Computed values

a bilayer of GaSe-type GaInS2 (S-Ga-In-S from the bottom) on PtSe2 midway between AbC AccA and AbC BaaB stacking, sites lettered from the bottom, anions in capitals, strained to a common lattice by rev-vdW-DF2 (remark: not checked against measurements; sensitive to the choice of valence shells) -> energy relative to AbC AccA stacking 18.45 meV per unit cell, interlayer separation measured between the facing planes of atoms 3.139 Å